Calculated properties

trigonal Zn$_{2}$MgO$_{3}$ in P3m1, (0001)-plane biaxial strain: +0.75%
functional: r2SCAN
total energy per atom referenced to zero strain: 0.840 meV per atom
direction-averaged in-plane stress σ$_{ip}$ (positive for tension): 1.542 GPa